| Crystal | Space group | Case | Functional | Result |
|---|---|---|---|---|
| 1T-SnSe2 | P-3m1, trigonal | neutral Se vacancy, Se-rich limit | r2SCAN+rVV10 | defect formation enthalpy ΔHf 1.82 eV |
| PbCa3Se4 | Pmmm, orthorhombic | - | r2SCAN, averaged at 300 K, over all directions | average effective mass of holes 0.40 m0 |